* ScZr4Co5(101) surface (P4/mmm, no. 123), 9.2 Å thick: HSE06 average DOS within approximately ±0.2 eV of the Fermi level 0.364 states/eV per atom, spin polarization near EF 31.69 %, largest on-site spin moment 1.797 Bohr magnetons